Calculated properties

AuIRb$_2$ in Fm-3m, cubic by LDA (VWN) → electron effective mass m* 0.46 m_0
AgCs$_2$CuMg$_2$Se$_4$ in C2/m, monoclinic by r2SCAN (remark: doubtful) → electron effective mass m* 0.41 m_0
Hg$_3$O$_8$W$_2$Zn in P1, triclinic by r2SCAN → electron effective mass m* 1.20 m_0
Cl$_4$CsK$_2$Rb in P2/m, monoclinic by TPSS → electron effective mass m* 0.45 m_0
AlAs$_2$Ga$_4$N$_3$ in P1, triclinic by LDA → electron effective mass m* 0.10 m_0
CdCl$_2$H$_2$MgO$_2$ in P3m1, trigonal by HSE06 → electron effective mass m* 0.41 m_0
CaS$_2$ in I4/mcm, tetragonal by PBEsol → electron effective mass m* 0.55 m_0
BeCaS$_4$Zn$_2$ in P3m1, trigonal by PBEsol → electron effective mass m* 0.27 m_0
AlGa$_2$In$_2$N$_5$ in R3m, rhombohedral by r2SCAN → electron effective mass m* 0.12 m_0
Ag2AuTlTiO4 in P-42m by PBEsol (remark: doubtful: the gap is so narrow that the bands may be inverted) → electron effective mass m* 0.64 m_0
AsBO$_3$Sr$_3$ in P6$_3$/mmc, hexagonal by r2SCAN → electron effective mass m* 0.28 m_0
Cs$_4$CuO$_2$RbSe in P4/mmm, tetragonal by mBEEF → electron effective mass m* 0.61 m_0
Ag$_2$CsRb$_3$Te$_4$Tl$_2$ in Pm, monoclinic by LDA → electron effective mass m* 0.38 m_0
Al5P3As2 in Imm2 by PBEsol (remark: doubtful) → electron effective mass m* 0.33 m_0
Ba$_2$O$_5$Sc$_2$ in C2/m, monoclinic by HSE06 → electron effective mass m* 0.95 m_0
CaSe$_3$TeZn$_3$ in R3m, rhombohedral by PBEsol → electron effective mass m* 0.12 m_0
AuCsO$_8$Se$_2$ in P-1, triclinic by r2SCAN (remark: doubtful) → electron effective mass m* 3.76 m_0
BaSi$_{16}$Sr$_7$ in Pm, monoclinic by PBEsol → electron effective mass m* 0.32 m_0
Re2MoS3Se2Te in Cm by r2SCAN+D3(BJ) (remark: doubtful: the gap is so narrow that the bands may be inverted) → electron effective mass m* 0.74 m_0
Cl$_4$Po$_3$Te in Cm, monoclinic by optPBE-vdW → electron effective mass m* 0.26 m_0
Li2CdSnTe4 in I-42m by HSE06 (remark: doubtful) → electron effective mass m* 0.18 m_0
In2Te5 in C2/m by MS0 → electron effective mass m* 0.30 m_0
Cd4PbS5 in R3m by r2SCAN → electron effective mass m* 0.26 m_0
BiInS$_3$ in C2/m, monoclinic by rVV10 → electron effective mass m* 0.38 m_0